Simulation summary

compound, symmetry, case, method, εzz (z normal to the (0001) plane) [%]
Mg2SiO4, No. 164, +1% biaxial strain in the (0001) plane, DFT (r2SCAN), -0.360
GeSi10C, No. 156, -1% biaxial strain in the (0001) plane, DFT (r2SCAN), 0.399
α-AgGaO2, R-3m, -3% biaxial strain in the (0001) plane, DFT (r2SCAN), 1.076
Co2PdSn4, No. 166, +1.5% biaxial strain in the (0001) plane, DFT (r2SCAN), -1.275
Be3N2, P63/mmc, +2.4% biaxial strain in the (0001) plane, hybrid DFT (HSE06), -0.823
Sc2PbTiO6, No. 146, +2.4% biaxial strain in the (0001) plane, DFT (r2SCAN), -2.011
hexagonal Mn3Ge, No. 194, +2.4% biaxial strain in the (0001) plane, DFT (r2SCAN), -0.549
In3Al2P2As3, R3m, -1% biaxial strain in the (0001) plane, hybrid DFT (HSE06), 0.549
GaAl3As3Sb, No. 156, +2.4% biaxial strain in the (0001) plane, hybrid DFT (HSE06), -0.967
HP-Bi2O3, -, +0.8% biaxial strain in the (0001) plane, DFT (r2SCAN), -0.123
MgCdZn3S5, No. 160, -1% biaxial strain in the (0001) plane, DFT (r2SCAN), 0.681
Ga3P2As, No. 156, -2.25% biaxial strain in the (0001) plane, DFT-PBEsol, 1.069
wurtsalt ZnZrN2, -, +3% biaxial strain in the (0001) plane, DFT (r2SCAN), -1.552
Ga4AlP2As3, R3m, -3% biaxial strain in the (0001) plane, hybrid DFT (HSE06), 1.415
VInSbF6, No. 143, -1% biaxial strain in the (0001) plane, r2SCAN+rVV10, 2.718
GeSb2S4, No. 166, -1% biaxial strain in the (0001) plane, r2SCAN+rVV10, 0.898
GaAlTeS, No. 156, -1.6% biaxial strain in the (0001) plane, r2SCAN+D3(BJ), 1.150
Sr2TeI2, No. 164, -1% biaxial strain in the (0001) plane, HSE06+D3, 0.949
Si5C, No. 156, -1.6% biaxial strain in the (0001) plane, DFT (r2SCAN), 0.704
NbMoSe3Te, No. 156, -2% biaxial strain in the (0001) plane, r2SCAN+D3(BJ), 0.918
Hf2GeN, No. 194, -1.2% biaxial strain in the (0001) plane, DFT (r2SCAN), 1.323
InAlWO6, No. 163, +2% biaxial strain in the (0001) plane, DFT (r2SCAN), -1.902
Mg2CdHg4S7, No. 160, +0.5% biaxial strain in the (0001) plane, hybrid DFT (HSE06), -0.423
MoN2, No. 187, -1% biaxial strain in the (0001) plane, DFT (r2SCAN), 0.386